First-principles data

Within r2SCANh, Sc7Au8YS16 (space group #166) is found to have a magnetic moment per atom of 0.00 μ_B/atom.